Al₂CoTi₂ (space group P1̄) | PBEsol (remark: doubtful: it relaxed to a cell whose proportions differ from the given one's by over 8%) | electronic density of states near the Fermi level (within about 0.4 eV): 0.939 states/eV per atom